Computed values

| formula | space group | theory | remark | E_form [eV/atom] |
|---|---|---|---|---|
| Sr4Zn2SbAsBi2 | Cm | optB88-vdW | doubtful: it includes the strain energy of another functional's geometry | -0.84 |
| GaAl2N2As | I-4m2 | DFT (r2SCAN) | - | -0.64 |
| LaHf2Zn3In6 | C2/m | DFT (r2SCAN) | - | -0.26 |
| Zr2Au3Ag | P4mm | DFT (LDA) | doubtful: it includes the strain energy of another functional's geometry | -0.53 |
| Sc2AlN3 | Pmmn | PET-OMAD-S (machine-learned potential) | - | -1.80 |
| MgCd3S2Se2 | R3m | r2SCAN+SOC | doubtful: it includes the strain energy of another functional's geometry | -0.90 |
| CuAgCdGeS3Se | P1 | DFT-PBEsol | - | -0.37 |
| Al5PAs3Sb | R3m | r2SCAN+D3(BJ)-ATM | - | -0.52 |